TlCsTe(11-20) (space group P3m1, no. 156), 7.5 Å thick film by HSE06 → computed band gap E_g 1.6 eV
NpNaCO5(100) (space group Pmn2_1, no. 31), 4.9 Å thick film by PBEsol → surface energy γ 0.7 J/m^2
ordered HfS0.5Se1.5 (space group P3m1, no. 156), bismuth substitutional on hafnium (Bi_Hf) (next to 6 Se), 1 out of 8 by r2SCAN+D3(BJ) → cell parameter a 3.756 Å, c-axis length 12.24 Å, avg. dopant–NN distance (6 neighbors) 2.813 Å, relative variation of the volume per atom 2.313 %
Ru2EuP2 (space group I4/mmm, no. 139), neutral boron interstitial defect (B_i), 25 atoms/cell by vdW-DF2 → density of states N(E) averaged over approximately E_F ± 0.4 eV 1.071 states/eV per atom, spin polarisation in the vicinity of the Fermi level 68.24 %, M_tot per cell 33.85 μB, largest atomic spin magnetic moment 6.499 μB